Calculated properties

Crystal, Symmetry, System, Method, Remark, Surface energy γ [J m⁻²]
Th2PaP4, I-42d, (213) surface, DFT-r2SCAN, -, 1.25
Cu₂Ge₂WSe₄S₄ (103), P4̄2m, -, DFT-r2SCAN, may be polar, 0.36
Li2HgZnGa2S6, C2, (110) surface, DFT-r2SCAN, -, 0.51
CO₂TeF₆ (021), Cmmm, -, r²SCAN+rVV10, -, 0.12
Ta₂Zn₄O₉ (101̄2), P3̄c1, -, DFT-r2SCAN, -, 0.96
AlInCd₄Mg₁₀Tl₂Se₁₆ (001), Pm, -, DFT-r2SCAN, may be polar, 0.90
Mo₆MgSe₈ (010), P1̄, -, DFT-r2SCAN, -, 0.29
Bi₂NiTb₅ (101), Pnma, -, DFT-r2SCAN, -, 0.95
LaCrTeO6, P-31c, (10-12) surface, DFT-r2SCAN, -, 1.16
ZnMnRbAs₂ (010), Cccm, -, DFT-r2SCAN, -, 0.31
Al₃CoO₆ (112̄0), R3, no spin, r²SCAN+U, -, 2.36
LiMgNi2Al3, I4mm, "(001) surface, no spin", DFT-r2SCAN, -, 0.59